At the DFT (r2SCAN) level, YLuO3 (P3m1) (+2.4% uniaxial strain along [0001]) shows a theoretical bandgap of 4.80 eV. At the PET-MAD-S 1.6 (machine-learned potential) level, GaAl11 (#38) shows a wavenumber of the lowest-lying optical phonon at the Brillouin zone centre (negative if imaginary) of 65.28 1/cm. According to PET-OMat-S (machine-learned potential), Hf2SnO6 (#5) has a volume per atom of 23.8 Å3/atom. At the DFT (LDA) level, Co4Pt3Pd (#47) (pressurized to 12 GPa) shows a net spin moment of 1.02 Bohr magnetons per atom. According to DFT (r2SCAN), AuFeHf2F11 (#12) has a maximum local spin moment of 3.740 Bohr magnetons. According to DFT (r2SCAN), SnAg2Ga (#225) (pressurized to 12 GPa) has a density of states N(E) averaged over approximately EF ± 0.2 eV of 0.383 states/eV per atom and a mean Fermi speed of 12.51 10⁵ m/s. At the PET-MAD-S 1.6 (machine-learned potential) level, Ir2PtPdSi4 (#6) (biaxial ε∥ = -1.2%, (001) plane) shows an energy relative to the unstrained structure of 4.455 meV atom⁻¹ and a mean in-plane stress (negative in compression) of -4.175 GPa. According to DFT (LDA), MgGeO2 (#99) has a CBM effective mass of 0.78 mₑ.